Q: What does HSE06 give for monoclinic Cs2 S6 Ti1 (space group C2/c)?
A: The theoretical least direct gap is 2.35 eV.